Simulation summary

According to optB86b-vdW, Ta5NbC3 (space group P31m) has a N(E) within ~0.2 eV of EF of 0.261 states/eV per atom.

According to DFT-PBEsol, VCrIr6 (space group P4/mmm) has a N(E) within ~0.2 eV of EF of 0.721 states/eV per atom, a spin polarization near EF of 37.71 %, a largest on-site spin moment of 1.531 Bohr magnetons, a magnetocrystalline anisotropy energy (positive for an easy axis) of -0.145 meV/atom, a magnetocrystalline anisotropy energy density (positive for an easy axis) of -1.705 MJ/m³ and a local orbital moment on the most magnetic species of 0.024 Bohr magnetons.

According to WC, L12 Ni3In (sheared by +5.4% between the [110] and [001] axes) has a N(E) within ~0.2 eV of EF of 1.197 states/eV per atom, an average band velocity magnitude at EF of 2.128 10⁵ m/s, a spin polarization near EF of -28.21 % and a largest on-site spin moment of 0.171 Bohr magnetons.

According to DFT-PBEsol, FePt6Ag (space group P4/mmm) (remark: doubtful) has a N(E) within ~0.2 eV of EF of 0.897 states/eV per atom, a magnetocrystalline anisotropy energy (positive for an easy axis) of 0.189 meV/atom and a magnetocrystalline anisotropy energy density (positive for an easy axis) of 2.046 MJ/m³.

According to DFT-r2SCAN, Na2TcFCl5 (space group I4mm) has a N(E) within ~0.2 eV of EF of 0.966 states/eV per atom.

At the DFT-r2SCAN level, CuZn5Ga4 (space group R-3m) shows a N(E) within ~0.2 eV of EF of 0.245 states/eV per atom.

At the DFT-r2SCAN level, ScZr2In3 (space group Cmmm) (biaxial ε∥ = -2.4%, (010) plane) shows a N(E) within ~0.2 eV of EF of 0.734 states/eV per atom, an E_strain of 13.20 meV/atom and a mean biaxial stress (tension positive) of -4.051 GPa.

According to WC, Ti2CoMg (space group F-43m) (in the Mn2CoMg lattice) has a N(E) within ~0.2 eV of EF of 1.069 states/eV per atom, an average band velocity magnitude at EF of 2.005 10⁵ m/s, a spin polarization near EF of 72.47 % and a largest on-site spin moment of 0.700 Bohr magnetons.